First-principles data

Formula	Space group	Case	Functional	Result
HfS2Cl2	-	substitutional Te on the Cl site in a sheet, 1 in 12	hybrid DFT (HSE06)	computed widest band gap in the vicinity of the Fermi level 1.650 eV; computed E_LUMO − E_HOMO 1.650 eV; total spin magnetic moment of the cell 1 μ_B; largest atomic spin magnetic moment 0.590 μ_B
thallium zirconium fluoride Tl2ZrF6	P-3m1, no. 164	-	HLE17	computed widest band gap in the vicinity of the Fermi level 5.462 eV; computed E_LUMO − E_HOMO 5.462 eV
barium zirconium lead oxide Ba3Zr2PbO9	P-3m1, no. 164	substitutional Bi on the Zr site, 1 in 6	hybrid DFT (HSE06)	computed widest band gap in the vicinity of the Fermi level 2.124 eV; computed E_LUMO − E_HOMO 0.000 eV
beryllium hydride BeH2	I-42d, no. 122	neutral O interstitial defect, 48-atom cell	DD-r2SCANH	computed widest band gap in the vicinity of the Fermi level 7.530 eV; computed E_LUMO − E_HOMO 7.530 eV